First-principles data

DFT (PBEsol) predicts that the band of the antisymmetric Si-O stretch of OH bonded to Si (one mode per cell) at the reacting site before the step Si-O-H* + HfCl4 → Si-O-HfCl3* + HCl (earlier: SiCl4 binds at O-H and loses Cl as HCl, then H2O replaces the grafted group's Cl with OH, releasing HCl (three times)) on (101)-oriented alpha-cristobalite SiO<sub>2</sub> with 4.9 Q3 Si-OH surface sites per nm² (computational cell 1.6 nm² in area) (remark: not checked against measurements; rough, from few k-points) has an infrared intensity (per cell, summed over both in-plane directions) of 100 km/mol.
r2SCAN+rVV10 predicts that the band of the symmetric Ge-B stretch of BH2 bonded to two Ge (one mode per cell) at the reacting site after the step B2H6(g) → BH3* + BH3(g) (at two bonded surface atoms (bare Ge and bare Ge)) on otherwise hydrogen-covered silicon (110) face (computational cell 1.3 nm² in area) (remark: not checked against measurements; the product may have lower forms) has an infrared intensity (per cell, field normal to the surface) of 0.4 km/mol.
rev-vdW-DF2 predicts that the band of the Si-N stretch of NH2 bonded to Si (2 modes per cell) at the reacting site after the step N-H* + Si(nPr)(OMe)3 → N-Si(nPr)(OMe)2* + MeOH on NH<sub>2</sub>/NH-terminated β-Si<sub>3</sub>N<sub>4</sub>(0001) (6.0 NH<sub>2</sub> nm⁻², 6.0 NH nm⁻²) (computational cell 1.5 nm² in area) (remark: not checked against measurements; the product may have lower forms) has an infrared intensity (per cell, field normal to the surface) of 23 km/mol.
r2SCAN+rVV10 gives the band of the C-H stretch of CH3 bonded to N (the lower in wavenumber of 2 such; 2 modes per cell) at the reacting site before the step NMe2* → MeN=CH2* + H* (earlier: NMe2 is adsorbed alone) on pristine Ru(0001) (computational cell 1.0 nm² in area) (remark: not checked against measurements) an infrared intensity (per cell, field normal to the surface) of 18 km/mol.